Calculated properties

PtFr2I6, (111)-cut slab, slab thickness of about 13 Å, indexed in the ordered cell, Fr atoms nearest the surface replaced with Cs by hybrid DFT (HSE06) => E_vac − E_VBM 6.04 eV
tetragonal GaAg2BS4 in I-4, no. 82, (100) slab, 5.5 Å thick layer by r2SCAN+rVV10 => E_vac − E_VBM 5.60 eV
tetragonal SnHg2SiAs4 in I-4, no. 82, (100) slab, 9.0 Å thick layer by hybrid DFT (HSE06) => E_vac − E_VBM 5.22 eV
monoclinic BiSrO2Br in P21/m, no. 11, (010) slab, 6.4 Å thick layer by hybrid DFT (HSE06) (remark: doubtful: the cell's symmetry or starting geometry may have kept it from a lower structure) => E_vac − E_VBM 5.87 eV
orthorhombic Ga2ScN3 in Cmc21, no. 36, (110) slab, 9.7 Å thick layer by r2SCAN+D3(BJ)-ATM+SOC => E_vac − E_VBM 4.98 eV
trigonal FeRaLiF6 in P312, no. 149, (11-20) slab, 10.6 Å thick layer by HISS => E_vac − E_VBM 9.95 eV
monoclinic Bi2Sb4S4Te5 in Cm, no. 8, 2D form, 1-layer by HSE12+SOC => E_vac − E_VBM 5.49 eV
YScO3 in Pnma, (001) surface, 8.1 Å film by HSE12 => E_vac − E_VBM 7.11 eV
tetragonal AlInSb2 in P-4m2, no. 115, (100) slab, 11.2 Å thick layer by DFT (r2SCAN) => E_vac − E_VBM 4.84 eV
RhPoBr, point defect Vac_Br (q = 0) in a sheet, periodic cell with 36 atoms by hybrid DFT (HSE06) => E_vac − E_VBM 4.55 eV
rhombohedral InYSe3 in R3c, no. 161, (11-20) slab, 14.1 Å thick layer by TASK => E_vac − E_VBM 6.12 eV
monoclinic MoCa2O5 in C2, no. 5, (100) slab, 12.9 Å thick layer by DFT-LDA => E_vac − E_VBM 5.64 eV
KSnH in P21/m, (010) surface, 6.9 Å film by sX-LDA => E_vac − E_VBM 3.06 eV
orthorhombic GaInSe2 in Pmm2, no. 25, 2D form, 2 monolayers by PBEsol+D3(BJ) => E_vac − E_VBM 5.58 eV
tetragonal MgC2 in P42/mnm, no. 136, (100) slab, 15.7 Å thick layer by DFT (PBEsol) => E_vac − E_VBM 6.14 eV
monoclinic ZrBrCl in P21/m, no. 11, 2D form, 1-layer by r2SCAN+D3(BJ)-ATM => E_vac − E_VBM 4.64 eV
ilmenite-type TiZnO3, (10-11) slab, 8.4 Å thick layer by DFT (PBEsol) => E_vac − E_VBM 6.71 eV
UNI in P4/nmm, sheet, 1 layer by LDA+U => E_vac − E_VBM 4.93 eV
Ga4Te2SeS, sheet by hybrid DFT (HSE06) => E_vac − E_VBM 6.00 eV
monoclinic ZnBeTe2 in Cm, no. 8, (010) slab, 8.2 Å thick layer by DFT (PBEsol) => E_vac − E_VBM 5.26 eV
trigonal RuPbTeO6 in P312, no. 149, (11-20) slab, 10.5 Å thick layer by hybrid DFT (HSE06) => E_vac − E_VBM 6.26 eV
rhombohedral Cd3Mg2Se3Te2 in R3m, no. 160, (11-20) slab, 8.8 Å thick layer by r2SCAN+rVV10 => E_vac − E_VBM 5.88 eV
monoclinic Mo2TiS6 in Cm, no. 8, 2D form, 2 monolayers by r2SCAN+D3(BJ) => E_vac − E_VBM 6.20 eV
hexagonal CaO in P63/mmc, no. 194, (10-10) slab, 10.3 Å thick layer by HISS => E_vac − E_VBM 5.34 eV